First-principles data

formula  case  method  remark  result
3C-carborundum  C-site Co, defect charge +2, 1 unpaired spin, Co shifted off its lattice site, akin to an interstitial-vacancy complex, no phonon scattering by electrons or holes, 1E20 defects/cc  HSE06 (partly with r²SCAN force constants) + T-matrix and Boltzmann transport  the same calculation in r2SCAN missed its lab check on dopants that give free carriers; leaves out scattering by the defect's spin or reorientation; from a small supercell, whose images affect the defect strongly; rough, as a distortion around the defect is nearly unstable  mean phonon-defect scattering rate at 2 THz (mass perturbation only) 0.20 ns⁻¹; mean phonon-defect scattering rate at 3 THz (mass perturbation only) 1.3 ns⁻¹; mean phonon-defect scattering rate at 4 THz (mass perturbation only) 5.5 ns⁻¹; mean phonon-defect scattering rate at 6 THz (mass perturbation only) 77 ns⁻¹; mean phonon-defect scattering rate at 8 THz (mass perturbation only) 120 ns⁻¹; mean phonon-defect scattering rate at 12 THz (mass perturbation only) 48 ns⁻¹
rutile stannic oxide  O-site P, defect charge +3, off-center P resembling an interstitial next to a vacancy, scattering by free carriers excluded, 1e20 defects per cm³  HSE06 (partly with r²SCAN force constants) + T-matrix and Boltzmann transport  the same calculation in r2SCAN missed its lab check on dopants that give free carriers  mean phonon-defect scattering rate at 1.5 THz (mass perturbation only) 0.011 ns⁻¹; mean phonon-defect scattering rate at 2 THz (mass perturbation only) 0.035 ns⁻¹; mean phonon-defect scattering rate at 3 THz (mass perturbation only) 0.16 ns⁻¹; mean phonon-defect scattering rate at 4 THz (mass perturbation only) 0.99 ns⁻¹; mean phonon-defect scattering rate at 6 THz (mass perturbation only) 21 ns⁻¹; mean phonon-defect scattering rate at 8 THz (mass perturbation only) 10 ns⁻¹
aluminium nitride  Al-site Zr, defect charge -1, spin moment 2 μB, concentration 1·10²⁰ cm⁻³, neglecting scattering by free electrons and holes  HSE06 (partly with r²SCAN force constants) + T-matrix and Boltzmann transport  the same calculation in r2SCAN missed its lab check on dopants that give free carriers; leaves out scattering by the defect's spin or reorientation; from a small supercell, whose images affect the defect strongly  mean phonon-defect scattering rate at 2 THz (mass perturbation only) 0.84 ns⁻¹; mean phonon-defect scattering rate at 3 THz (mass perturbation only) 6.2 ns⁻¹; mean phonon-defect scattering rate at 4 THz (mass perturbation only) 40 ns⁻¹; mean phonon-defect scattering rate at 6 THz (mass perturbation only) 190 ns⁻¹; mean phonon-defect scattering rate at 8 THz (mass perturbation only) 60 ns⁻¹; mean phonon-defect scattering rate at 12 THz (mass perturbation only) 63 ns⁻¹
indium(III) arsenide  In-site Gd, neutral charge state, defect density 1×10²⁰ cm⁻³  HSE06 (partly with r²SCAN force constants) + T-matrix and Boltzmann transport  the same calculation in r2SCAN missed its lab check  mean phonon-defect scattering rate at 0.5 THz (mass perturbation only) 0.0083 ns⁻¹; mean phonon-defect scattering rate at 1 THz (mass perturbation only) 0.27 ns⁻¹; mean phonon-defect scattering rate at 1.5 THz (mass perturbation only) 6.5 ns⁻¹; mean phonon-defect scattering rate at 2 THz (mass perturbation only) 4.6 ns⁻¹